Computed values

crystal & symmetry & system & theory & remark & result \\
\hline
V7Co6 & R-3m & (10-11) surface, 11.9 Å film & HSE06 & - & electronic density of states near the Fermi level (within about 0.2 eV) 0.800 states/eV per atom \\
tetragonal Ti$_{4}$FePd$_{3}$(110) surface & P4/mmm, tetragonal & slab thickness = 8.0 Å & HSE06 & - & electronic density of states near the Fermi level (within about 0.2 eV) 0.619 states/eV per atom \\
monoclinic Zn$_{2}$Cr$_{3}$O$_{8}$(100) surface & C2/m, monoclinic & slab thickness = 14.2 Å & PBEsol & - & electronic density of states near the Fermi level (within about 0.2 eV) 0.479 states/eV per atom; spin polarization near the Fermi level 100 %; maximum atom-resolved spin moment 1.871 μB \\
Y2Pt2Bi & P4/mbm & (100) surface, 15.8 Å film & LDA & doubtful & electronic density of states near the Fermi level (within about 0.2 eV) 0.445 states/eV per atom \\